Computed values

compound  system  functional  remark  quadrupole coupling C_Q of ⁷¹Ga [MHz]  field-gradient asymmetry η
non-crystalline Ga-Zn oxide of metal composition Ga:Zn = 5:1  Ga atom (bonded to 4 O; 3.99 Å from the defect) at an O vacancy with one H 2.0 Å away (charge -1; as H on metal; the missing O was bonded to 3 Ga; the metals nearest to the vacant site are Ga at 1.2 Å, Ga at 1.5 Å, Ga at 2.9 Å, Ga at 3.3 Å and Ga at 3.5 Å)  r2SCAN  such values missed their lab check; a learned potential made the glass; metals trap two of the electrons; includes a lasting rearrangement of the glass  16.8  0.15
amorphous Ga2O3  Ga atom (bonded to 4 O; 3.55 Å from the defect) at interstitial H (charge -1; as H on metal; nearest metals Ga at 1.5 Å, Ga at 2.5 Å, Ga at 2.8 Å, Ga at 3.2 Å and Ga at 3.4 Å)  r2SCAN  such values missed their lab check; a learned potential made the glass; usually not the lowest form at this charge  -5.8  0.55